Computed values

antiparallel bilayer of GaS midway between AbbA BaaB and AbbA CbbC stacking, sites lettered from the bottom, anions in capitals by LDA (remark: not checked against measurements) -> energy relative to AbbA BaaB stacking 14.08 meV per unit cell, van der Waals gap (distance between facing atomic planes) 3.158 Å
an antiparallel bilayer of GaSe-type AlTe on InSe in AbbA AccA stacking, sites lettered from the bottom, anions in capitals, strained to a common lattice by optB86b-vdW (remark: not checked against measurements; sensitive to the choice of valence shells) -> energy relative to AbbA BaaB stacking 85.69 meV per unit cell, van der Waals gap (distance between facing atomic planes) 3.961 Å